1. LiAg2F6 in Pc: r2SCAN volume 13.1 Å³/atom
2. SrVF6 in Fm-3m, element: K: the filling of voids (a learned potential's choice of filling) K atoms taken up per formula unit 1